Crystal  Space group  System  Functional  Remark  Result
BaNa2GeSSe3  Cm  -  r2SCAN  -  orientationally averaged effective hole mass (harmonic average) 1.050 m_0
rhombohedral SiCl3  R-3  [1-100], [11-20] shear strain component = +0.75%  r2SCAN+D3(BJ)  -  total energy per atom referenced to zero strain 0.036 meV per atom; shear stress 0.050 GPa
Co2B  I4/mcm  no spin  AM05  -  DOS within ~0.4 eV of E_F 1.555 states/eV per atom
β-Mn-type Mo3Al2C  -  -1.5% (110) biaxial strain  PBEsol  -  DOS within ~0.4 eV of E_F 0.646 states/eV per atom; total energy per atom referenced to zero strain 8.077 meV per atom; direction-averaged in-plane stress σ_ip (positive for tension) -6.633 GPa
orthorhombic WPtGe (tungsten platinum germanide)  Pnma  -  PBEsol  -  elastic Debye temperature θ_D 273.3 K
orthorhombic CS2  Cmce  under 4 GPa  rVV10  -  volume per atom 20 Å3/atom
trigonal Ca2Ni3CuSnSi  P3m1  -  AM05  -  formation energy from the elements -0.4 eV per atom
monoclinic Gd3SbO3  C2/m  under 5 GPa  HSE06  not the ground state  magnetization M 3.0 μ_B/atom